r2SCAN on HSE06 geometries predicts that a Si-site vacancy in 4H-SiC (4H polytype, charge -1, spin 3/2, on the hexagonal site of Si, about C3v symmetry, nucleus: Si with 4 C at 1.88 to 1.89 Å, 4.74 Å from the atom with the most spin, mean of 3 alike) has a net spin on the atom (in its Voronoi cell) of -0.001 electrons.

r2SCAN on HSE06 geometries gives a complex of an O interstitial and substitutional Si on the Hf site in baddeleyite-type HfO$_{2}$ (charge +1, spin 1/2, about C1 symmetry, nucleus: Hf with 7 O at 2.05 to 2.21 Å, 2.98 Å from the atom with the most spin) a net spin on the atom (in its Voronoi cell) of 0.001 electrons.

hybrid DFT (HSE06) gives a complex of a Si-site vacancy and antisite O on the N sublattice in Si$_{2}$N$_{2}$O (Cmc2$_{1}$, No. 36) (charge 0, spin 1/2, about C1 symmetry, nucleus: Si with 2 O at 1.66 to 1.78 Å and 3 N at 1.81 to 1.94 Å, part of the defect, 1.93 Å from the atom with the most spin) a net spin on the atom (in its Voronoi cell) of -0.001 electrons, a net s spin on the atom (in its PAW sphere) of -0.001 electrons and a net p spin on the atom (in its PAW sphere) of -0.003 electrons.

PBEsol on HSE06 geometries gives a substitutional Re atom in diamond cubic Si (charge 0, spin 1/2, about D2d symmetry, nucleus: Re with 4 Si at 2.37 Å, part of the defect and with the most spin) (remark: another electronic state than HSE06's; not a gapped ground state in this method) a net spin on the atom (in its Voronoi cell) of 0.021 electrons.

hybrid DFT (HSE06) predicts that a complex of F at an interstitial site and substitutional P on the Si site in low quartz (SiO$_{2}$) (charge +1, spin 1/2, about C1 symmetry, nucleus: Si with 4 O at 1.59 to 1.68 Å, 1.68 Å from the atom with the most spin) (remark: HSE06, which gave the structure, may spread the hole too far) has a net spin on the atom (in its Voronoi cell) of -0.002 electrons, a net s spin on the atom (in its PAW sphere) of -0.003 electrons, a net p spin on the atom (in its PAW sphere) of -0.007 electrons and a net d spin on the atom (in its PAW sphere) of 0.002 electrons.

DD-PBE0 on HSE06 geometries predicts that a complex of O at an interstitial site and H at an interstitial site in beta-Si$_{3}$N$_{4}$ (charge 0, spin 1/2, about C1 symmetry, nucleus: Si with 4 N at 1.73 to 1.74 Å, 2.96 Å from the atom with the most spin) (remark: this charge is never the stable one) has a net spin on the atom (in its Voronoi cell) of -0.001 electrons.

r2SCAN on HSE06 geometries gives a complex of an O interstitial and an O interstitial in monoclinic ZrO$_{2}$ (charge +1, spin 1/2, about C1 symmetry, nucleus: Zr with 8 O at 2.10 to 2.28 Å, 2.22 Å from the atom with the most spin) a net spin on the atom (in its Voronoi cell) of -0.011 electrons.

DD-PBE0 on HSE06 geometries gives a Si interstitial in zinc-blende SiGe (F$\bar{4}$3m, No. 216) (an ordered alloy, charge +1, spin 1/2, about C1 symmetry, nucleus: Si with 4 Ge at 2.39 to 2.41 Å, 3.29 Å from the atom with the most spin) (remark: this charge is never the stable one; sensitive to the k-mesh) a net spin on the atom (in its Voronoi cell) of 0.013 electrons.

DD-PBE0 on HSE06 geometries gives interstitial As in zinc-blende GaAs (F-43m) (charge 0, spin 1/2, about Cs symmetry, nucleus: Ga with 5 As at 2.44 to 2.72 Å, 2.72 Å from the atom with the most spin, mean of 2 alike) a net spin on the atom (in its Voronoi cell) of 0.017 electrons.

DD-PBE0 on HSE06 geometries gives antisite Si on the Hf sublattice in hafnon (HfSiO$_{4}$) (charge +2, spin 1, about C1 symmetry, nucleus: Si with 4 O at 1.57 to 1.67 Å, 3.29 Å from the atom with the most spin) (remark: a lower, rearranged state exists) a net spin on the atom (in its Voronoi cell) of -0.014 electrons.

PBEsol on HSE06 geometries gives Fe on Sn's site in rutile SnO2 (P42/mnm) (charge +1, spin 3/2, about D2h symmetry, nucleus: Sn with 6 O at 2.06 to 2.09 Å, 5.86 Å from the atom with the most spin, mean of 4 alike) (remark: the ground state is unsure) a net spin on the atom (in its Voronoi cell) of 0.001 electrons.

hybrid DFT (HSE06) gives antisite Ga on the N sublattice in wurtzite GaN (P6$_{3}$mc, No. 186) (charge +3, spin 1/2, about Cs symmetry, nucleus: Ga with 4 N at 1.92 to 1.96 Å, 4.63 Å from the atom with the most spin, mean of 2 alike) (remark: this charge is never the stable one) a net spin on the atom (in its Voronoi cell) of 0.008 electrons, a net s spin on the atom (in its PAW sphere) of 0.001 electrons, a net p spin on the atom (in its PAW sphere) of 0.005 electrons and a net d spin on the atom (in its PAW sphere) of 0.002 electrons.